DFT results

At the r2SCAN+SOC level, tetragonal Ga2In2SbAs3 (P4mm) shows a DOS within ~0.4 eV of EF of 0.343 states/eV per atom.
According to DFT (LDA), Mg6Ga3Si2Ge (C2) (-1.6% biaxial strain in the (001) plane) has a DOS within ~0.4 eV of EF of 0.214 states/eV per atom.